HSE06 hybrid DFT predicts that rhombohedral InTlF₆ (R3̄, no. 148) has a calculated minimum direct energy gap of 4.573 eV.
r2SCAN meta-GGA predicts that tetragonal CuAuInAlTe₄ (I4̄, no. 82) (-0.8% biaxial strain parallel to (110)) has a calculated minimum direct energy gap of 0.295 eV.
MS-PBEl gives triclinic C₃H₅N₉ (P1̄, no. 2) (+2% biaxial strain parallel to (001)) a calculated minimum direct energy gap of 3.804 eV.
HSE06+D3(BJ) predicts that orthorhombic C₂H₁₀N₂S₅ (P2₁2₁2, no. 18) has a calculated minimum direct energy gap of 2.213 eV and a m_h* (harmonic average over directions) of 3.296 m_0.
HSE06@PBE predicts that trigonal W₂Mo₂Se₃Te₅ (P3m1, no. 156) has a calculated minimum direct energy gap of 1.204 eV.
HSE06+D3(BJ) predicts that triclinic C₂₆H₈I₂F₁₄N₂O₄ (P1̄, no. 2) has a calculated minimum direct energy gap of 2.456 eV, a Hill-averaged shear modulus G_H of 3.34 GPa, a Young's modulus (Voigt–Reuss–Hill average) of 8.87 GPa and a Poisson's ratio (Voigt–Reuss–Hill average) of 0.327.
DFT (PBEsol) gives monoclinic MgCd₂HgSTe₃ (Pm, no. 6) (in the unit cell of MgZn₂HgSTe₃) a calculated minimum direct energy gap of 0.212 eV.
rev-vdW-DF2 predicts that triclinic C₃₂H₃₀O₈S₂ (P1̄, no. 2) (P = 0.5 GPa) has a calculated minimum direct energy gap of 0.733 eV.
HSE06 hybrid DFT gives rhombohedral Y₃AlTe₆ (R3̄, no. 148) (P = 1 GPa) a calculated minimum direct energy gap of 1.710 eV.
HSE06 hybrid DFT gives Si2CP4 (Aea2) a calculated minimum direct energy gap of 1.242 eV.
DFT (PBEsol) gives orthorhombic BaSr₃O₈ (Fmmm, no. 69) (-3% uniaxial strain parallel to [001]) a calculated minimum direct energy gap of 2.063 eV.
HSE12 gives hexagonal La₃MnAlS₇ (P6₃, no. 173) (nonmagnetic calculation) a calculated minimum direct energy gap of 0.632 eV.